Simulation summary

With r2SCAN, we obtain for LiLa3Mg2Ag3As6 [P1] a net magnetic moment of 0.00 μB/atom.
Calculations on NaHf4Sn2B6 [P-3m1] with r2SCAN yield a net magnetic moment of 0.00 μB/atom.
Calculations on Sr2NiRuO6 [P4/mbm] with r2SCAN yield a formation energy of -2.00 eV/atom.
Calculations on Mo8GeSi15 [P4mm] with r2SCAN yield a net magnetic moment of 0.00 μB/atom.
With HSE06, we obtain for RbGa3F8 [P4/nmm] a computed band gap of 4.70 eV.
With PET-OMat, by classical dynamics, we obtain for Zr6Ni7Sn6 [C222] (temperature: 1200) a mean linear thermal expansion from 300 K to 1200 K in dynamics under a universal potential of 11.8 10⁻⁶/K.
Calculations on Ti4Sb2Se3S8 [P3] with r²SCAN+rVV10 yield a formation energy of -1.11 eV/atom.
Calculations on a (0001) slab of lithium gallium oxide [P-3m1] with r²SCAN+rVV10 yield an ionization energy of 8.42 eV.
Calculations on Ti28Au12Si2C21 [P-1] with r2SCAN yield a density of 8.29 g/cm³, an energy above competing phases of 18 meV/atom, a cohesive energy of 6.23 eV/atom and a states at Fermi level of 0.43 per eV per atom.
Calculations on Ag2SnF6 [P-31m] with r²SCAN+rVV10 yield a density-of-states mass of the electrons of 0.47 mₑ, a density-of-states mass of the holes of 13.27 mₑ, an electron mass in the lightest direction of 0.47 mₑ, an electron mass in the heaviest direction of 0.48 mₑ, a distance from the electrons' edge to the other spin's of 0.00 eV and a holes' least distance to the next band, among the states near their edge of 0.00 eV.
With r2SCAN, we obtain for Ti3Nb2N6 [P-3m1] a shear modulus of 190 GPa and a Young's modulus of 472 GPa.
Calculations on Ca12Hf5GeO24 [P-1] with r2SCAN yield a shear modulus of 76 GPa and a Young's modulus of 192 GPa.